- NbPd<sub>4</sub>(100) surface (I4/m), slab thickness = 15.6 Å: SevenNet-l3i5 (machine-learned potential) γ<sub>surf</sub> 1.86 J/m2
- HfPd2Au (P4/mmm), (110) surface, 9.7 Å film: HSE06 (remark: doubtful: it includes the strain energy of another functional's geometry) γ<sub>surf</sub> 1.37 J/m2
- TiPd<sub>7</sub>Cu<sub>4</sub>(10-10) surface (P-3m1), slab thickness = 11.1 Å: GGA-PBEsol (remark: doubtful: the cell's symmetry or starting geometry may have kept it from a lower structure) γ<sub>surf</sub> 1.83 J/m2
- YHfNi<sub>2</sub>Al<sub>4</sub>(010) surface (Amm2), slab thickness = 6.1 Å: GGA-PBEsol γ<sub>surf</sub> 1.96 J/m2
- hcp Ru (P63/mmc), (10-11) surface, 8.2 Å film: LDA (remark: doubtful: it includes the strain energy of another functional's geometry) γ<sub>surf</sub> 3.53 J/m2
- MoCo<sub>3</sub>(100) surface (Pmmn), slab thickness = 8.0 Å: WC (remark: doubtful: it includes the strain energy of another functional's geometry) γ<sub>surf</sub> 2.98 J/m2
- Ba<sub>3</sub>Pd<sub>2</sub>Zn<sub>4</sub>(001) surface (C2/m), slab thickness = 8.8 Å: LDA γ<sub>surf</sub> 0.81 J/m2
- Au<sub>3</sub>InGaSb(100) surface (P2<sub>1</sub>/m), slab thickness = 7.7 Å: MACE-MPA-0 (machine-learned potential) γ<sub>surf</sub> 0.52 J/m2
- FePtCu<sub>2</sub>(100) surface (I-4m2), slab thickness = 7.4 Å: GGA-PBEsol γ<sub>surf</sub> 2.13 J/m2
- La<sub>5</sub>CoAu<sub>2</sub>(010) surface (Pbam), slab thickness = 18.6 Å: r²SCAN γ<sub>surf</sub> 0.83 J/m2
- MnCo4Ge6 (I-42m), (001) surface, 12.8 Å film: LDA (remark: doubtful: it includes the strain energy of another functional's geometry) γ<sub>surf</sub> 1.83 J/m2
- Pt<sub>4</sub>Pd<sub>5</sub>Zn(110) surface (Pmmm), slab thickness = 9.0 Å: GGA-PBEsol γ<sub>surf</sub> 1.70 J/m2